We ran PBEsol on HSE06 geometries on Ga on Zn's site next to N on O's site in wurtzite ZnO in P63mc (charge +1, spin 1/2, about Cs symmetry, nucleus: Zn with 3 O at 1.96 to 1.99 Å and 1 N at 2.00 Å, 2.0 Å from the atom with the most spin, mean of 2 alike) and found that its C_Q(⁶⁷Zn) is 9.94 MHz and its Voronoi spin population of the atom is 0.026 electrons. When a reorganized form of the bare monoclinic ZrO2 (001) facet after HF adsorption to a coverage of 11.2 nm⁻² (cell area 1.07 nm²) is calculated with r2SCAN+rVV10 (remark: a rebuilt layer, which a real surface needn't reach), the mean Bader charge of added F bonded to 2 Zr is -0.78 e and the d_F-Zr (avg.), added F bound to 2 Zr is 2.127 Å. When wurtzite ZnS doped with 33.3% Ca on the cation sites (σ = 0, monodomain, single SQS configuration, Zn32Ca16S48) is calculated with HSE06 (remark: not checked against measurements; uncertain, as one strain is very soft), the piezoelectric coefficient d33 is 37.3 pm/V, the piezoelectric coefficient d31 is -14.0 pm/V and the piezoelectric coefficient d15 is -10.2 pm/V. We ran ωB97M-V/C-PCM//B3LYP-D4 on the aqueous cleavage of the Si-O bond of Si(OH)3-OC2H5 (a cluster model of deposited SiO2) by water (helped by H3PO4) (3 added explicit waters, c(etchant) = 1 mol/L, along the associative path) (remark: this method missed its lab check; the change with temperature is unreliable) and found that its decadic logarithm of the Eyring–Polanyi rate per bond in s⁻¹ at 80 °C with etchant at 1 mol dm⁻³ is 0.4 and its decadic logarithm of the Eyring–Polanyi rate per bond in s⁻¹ at 160 °C with etchant at 1 mol dm⁻³ is 0.5.